r2SCAN run on Ga2PtNiN in P4/mmm, at 10 GPa finished: bulk elastic modulus = 216 GPa
rigid-ion Morse (force field) run on orthorhombic Ba2GeO4 in Ama2 finished: bulk elastic modulus = 52 GPa
HSE06 run on Mg2Cd3S5 in I-4m2 finished: bulk elastic modulus = 59 GPa
SevenNet-l3i5 (machine-learned potential) run on LaGa2 in Fd-3m finished: bulk elastic modulus = 57 GPa
rev-vdW-DF2 run on cubic VS2 in Pa-3 finished: bulk elastic modulus = 102 GPa
r2SCAN run on cubic MoRhCoCu in F-43m (remark: not the ground state) finished: bulk elastic modulus = 226 GPa
r2SCAN+rVV10 run on monoclinic Hf4Se2TeS5 in Cm finished: bulk elastic modulus = 33 GPa
SevenNet-l3i5+D3(BJ) (machine-learned potential) run on trigonal NaMgAsI6 in P312 finished: bulk elastic modulus = 22 GPa
HSE06 run on tetragonal W5Mn3 in I4/mmm (remark: doubtful) finished: bulk elastic modulus = 192 GPa
PBEsol run on orthorhombic MoAs in Cmcm finished: bulk elastic modulus = 201 GPa
r2SCAN run on tetragonal MoTi4N5 in I4/mmm finished: bulk elastic modulus = 307 GPa
PBEsol run on cubic Rh7Ag in Fm-3m finished: bulk elastic modulus = 266 GPa
PBEsol run on orthorhombic CoNi2 in Cmcm finished: bulk elastic modulus = 234 GPa
SevenNet-l3i5 (machine-learned potential) run on monoclinic LiCe2RuO6 in C2/m finished: bulk elastic modulus = 102 GPa
PET-OMAD-S (machine-learned potential) run on monoclinic Cu3AsS4 in Pc finished: bulk elastic modulus = 69 GPa
PET-OMAD-S (machine-learned potential) run on orthorhombic Mg4La2PtLi in Amm2 finished: bulk elastic modulus = 43 GPa